Simulation summary

crystal, space group, system, functional, result
HgPbSeTe, P3m1, -, r2SCAN, density 6.785 g/cm³; mean distance to the nearest neighbour 2.840 Å; lattice constant a 4.487 Å; lattice constant c 25.87 Å; mean distance from the Pb site to its 4 nearest neighbours 3.098 Å
Pt₄SnS₇Se₃, P3m1, 6 GPa, LDA, theoretical band gap 0.0 eV
SnCo₄U, F-43m, -, optB86b-vdW+SOC, density of states within about 0.2 eV of the Fermi level 1.202 states/eV per atom
PdZrSr₂O₆, Fm-3m, -, MACE-MPA-0 (machine-learned potential), longitudinal speed of sound in a polycrystal 6.262 km/s; transverse speed of sound in a polycrystal 3.370 km/s; elastic Debye temperature 469.8 K
NiCo₂HfSi₅, P3m1, +1.6% [0001] uniaxial strain, PBEsol, theoretical band gap 0.0 eV
Cd₄GeSiO₈, P2/m, (010) in-plane biaxial strain of +1.6%, GW (G₀W₀@PBE), theoretical band gap 1.5 eV
Nb₂Ca₄O₉, P6₃/m, -, PBEsol, volume 14 Å³/atom
AlGaPAs, P3m1, (0001) in-plane biaxial strain of -1.5%, WC, mean electron mass 0.25 m_e